We ran GGA-PBE on a neutral B interstitial in rock-salt InN [Fm-3m] (32-atom cell) and found that its largest shift of a host atom is 0.727 Å.

When the MgAg₂ (001) surface [Immm] (t_film = 13.3 Å) is calculated with LDA, the density of states within about 0.2 eV of the Fermi level is 0.291 states/eV per atom.

We ran PET-OMat-S (machine-learned potential) on TaNb₂Si₆ [C222] and found that its volume is 14.8 Å³/atom.

We ran WC on a two-dimensional crystal of Sc₃Sb₂AsSe₃Te₆ (remark: doubtful: the cell and its end members may not have kept one structure) and found that its energy of mixing from ScSbSeTe2 and ScAsSeTe2 as such sheets is 0.057 meV/atom.

We ran GGA-PBEsol on a slab model of the (101̄0) surface of ZnTe (ca. 7 Å thick, outermost tellurium exchanged for selenium) and found that its electron affinity is 3.87 eV.

We ran r²SCAN on the beta-FeB (001) surface [Pnma] (t_film = 7.9 Å) and found that its density of states within about 0.2 eV of the Fermi level is 0.437 states/eV per atom, its spin polarisation near the Fermi level is -37.36 % and its largest spin moment on one atom is 2.488 μB.

When Ir on the Ru site in rutile RuO₂ (1 of 8 replaced) is calculated with r²SCAN, the density of states within about 0.4 eV of the Fermi level is 0.524 states/eV per atom.

When Mn₄Co₃IrSi₄ [Pm] is calculated with PET-OMat-S (machine-learned potential), the bulk modulus is 158 GPa.

We ran GGA-PBEsol on Ga₂AlInO₆ [R3] and found that its electron effective mass is 0.25 m_e.

When a neutral Nb vacancy in NbWAl6 [P4/mmm] (32-atom cell) is calculated with MS2, the density of states within about 0.4 eV of the Fermi level is 0.405 states/eV per atom.

When ZrNF [F-43m] is calculated with SevenNet-0+D3(BJ) (machine-learned potential), the volume is 11.7 Å³/atom.

When the MgCdZnO₃ (112̄0) surface [P3m1] (t_film = 9.4 Å) is calculated with HSE06@PBE, the ionization potential is 6.41 eV.

When the Nb₂CN (112̄0) surface [P3m1] (t_film = 6.5 Å) is calculated with PW91, the work function is 3.79 eV.

When the WGe₂ (110) surface [I4/mmm] (t_film = 11.7 Å) is calculated with GGA-PBEsol, the density of states within about 0.2 eV of the Fermi level is 0.607 states/eV per atom.

When α-NaS [P6̄2m] is calculated with LDA (remark: doubtful: it includes the strain energy of another functional's geometry), the formation energy is -0.92 eV/atom. In experiments on it, the formation enthalpy is -48.1 kcal/mol (298 K).

When the SnGeSi₄ (010) surface [Imm2] (H-terminated 6.0 Å slab) is calculated with GGA-PBEsol, the ionization potential is 4.56 eV.